| Compound | Case | Method | Remark | W 4f7/2 core-level binding energy (CLBE, Fermi-level reference, aligned to one measured peak) [eV] | W 4f7/2 CLS relative to the substrate component [eV] |
|---|---|---|---|---|---|
| pristine tungsten (110) substrate | surface W atom (bonded to 10 W, and to O and 2 N of the adsorbate; 0.1 Å above the adsorbate-free surface's top heavy atom) beside intact adsorbed N2O, coverage 0.88 per nm² | RPBE ΔSCF on r2SCAN+rVV10 geometries | its lab check passed, but had no case like this; at best metastable, as a reacted form is lower | 31.69 | 0.29 |